First-principles data

r²SCAN predicts that hexagonal Sc₂InN (space group No. 194) has a bulk modulus of 109 GPa.